LaCuTc₂O₆ in R32 / DFT-r2SCAN / net magnetic moment μ: 0.00 μB per atom
MnFe₂V₃O₁₂ in Cc / r2SCAN+U / net magnetic moment μ: 0.00 μB per atom
Ti3Zn2B5 in Cmcm / DFT-PBE / net magnetic moment μ: 0.00 μB per atom
LiBe₂AlO₄ in P3̄m1 / DFT-r2SCAN / net magnetic moment μ: 0.00 μB per atom
ordered Sr₀.₅Ca₀.₅F₂ in Pmc2₁ / DFT-r2SCAN / net magnetic moment μ: 0.00 μB per atom
K2PdTeO5 in P21/m / DFT-r2SCAN / net magnetic moment μ: 0.00 μB per atom
layered LiCoO₂ in R3̄m / DFT-r2SCAN / net magnetic moment μ: 0.00 μB per atom
NaFe₂OF₅ in Pmc2₁ / r2SCAN+U / net magnetic moment μ: 0.00 μB per atom
ordered BeSe₀.₅S₀.₅ in I4̄2d / HSEsol / net magnetic moment μ: 0.00 μB per atom
LiMg₂Co₅Ge₂ in R3̄m / DFT-r2SCAN / net magnetic moment μ: 0.00 μB per atom
AgSnSe₂ in R3̄m / DFT-PBE / net magnetic moment μ: 0.00 μB per atom
Cs2SrCaBr6 in I4/m / r2SCAN+rVV10 / net magnetic moment μ: 0.00 μB per atom